compound; space group; functional; n-type DOS effective mass [m_e]; N_c at 300 K [per cm³]; energy of the next conduction band above the lowest one [eV]; effective hole mass [m_e]; m_h* (DOS) [m_e]; hole effective density of states (Nv) at 300 K [per cm³]
Fr₂Tl₃Br₅; C2/m; r²SCAN+rVV10; 1.6; 5.1e+19; 0.34; 2.5; 4.9; 2.7e+20